r2SCAN+rVV10 predicts that the bismuth tin sulfide Bi₄SnS₇ in Cm has a volume of 25.2 Å³ per atom. r2SCAN+rVV10 predicts that H₃O₅Re in P1̄ has a volume of 11.1 Å³ per atom.